Calculated properties

Au on Ta's site in TaN (P-62m) (the lowest of the inequivalent sites, rich limits set by the pure elements or spontaneous vacancies, ignoring other compounds) was studied in DFT (r2SCAN) (remark: not checked against measurements; may not be converged with the cell's size), where its solution energy (Ta-rich, Au from bulk Au) equals 5.30 eV and its solution energy (N-rich, Au from bulk Au) equals 2.60 eV. Sc(Hf)–Y(Zr) in ordered Hf0.5Zr0.5O2 (Pc) (polar orthorhombic phase, Hf and Zr in alternate (001) planes, charge -1, spin 1/2, about C1 symmetry, nucleus: O with 1 Sc at 2.12 Å, 1 Hf at 2.17 Å and 1 Y at 2.37 Å, with the most spin) was studied in hybrid DFT (HSE06) (remark: this charge is never the stable one), where its principal ¹⁷O hyperfine value (smallest in size) equals 69.8 MHz, its principal ¹⁷O hyperfine value (middle in size) equals 70.8 MHz, its principal ¹⁷O hyperfine value (largest in size) equals -280 MHz and its core-polarization part of the isotropic ¹⁷O hyperfine coupling equals 99.8 MHz.